{"compound": "Cd3Zn4Se7", "space_group": "R3m", "system": "+2% biaxial strain in the (0001) plane", "method": "TM", "theoretical direct band gap [eV]": 0.916}